Computed values

Formula, System, Functional, Remark, Result
"Cu2O(100) model of the Cu native oxide, with 5.6 bridging OH sites per nm²", "reaction O-[C4H12NSi]* + MoCl5 → O-MoCl4* + [C4H12NSi]Cl at a full inhibitor layer of bis(dimethylamino)dimethylsilane (bound by SiMe2(NMe2)2 + H* → SiC4H12N* + C2H7N; 1.4 per nm²), slab cell with a surface area of 1.43 nm²", r2SCAN+rVV10, -, net Bader charge of the reacting O atom at the TS -1.23 e; net Bader charge of the reacting Si atom at the TS 2.98 e; net Bader charge of the reacting Mo atom at the TS 1.86 e; net Bader charge of the reacting Cl atom at the TS -0.64 e
a single Ru adatom on Co(0001), unreacted with the surface, RPBE, the same calculation in r2SCAN+rVV10 missed its lab check, adsorption energy relative to the isolated gas-phase atom (positive = exothermic) 4.18 eV